Pb3SeTe2 [I4/mmm] / evGW@r2SCAN / calculated band gap: 0.73 eV
ordered SnSe0.5Te0.5, free-standing 2D crystal, isotropic in-plane strain of +2% / DFT-LDA / calculated band gap: 0.99 eV
Co2Ag3Cu3 [Amm2], +4.5% shear strain between [010] and [001] / PBEsol+DMFT / calculated band gap: 0.00 eV
Ba2PtF6 [I4/mmm] / GGA-PBEsol (remark: doubtful: a missing or small moment may come from starting with too little spin, or none) / calculated band gap: 0.00 eV
Cr2B (dichromium boride) [#140], ε = +2% along [001], all other strain components zero / HSE06 hybrid DFT / calculated band gap: 0.00 eV; vs experimental value: unstrained Cr2B (tetragonal, I4/mcm): band gap 0 eV (metallic, no gap)
MgSc2Te4 [#166] / HSE06+D3(BJ) / calculated band gap: 1.57 eV
Cs2InBr5 [#123], fixed Cs2InCl5 cell / PBEsol+D3(BJ) / calculated band gap: 1.72 eV
Ga4Al3As7 [#146], at 6 GPa / vdW-DF-C09 (remark: doubtful: the result may owe much to the strain of another method's geometry) / calculated band gap: 1.43 eV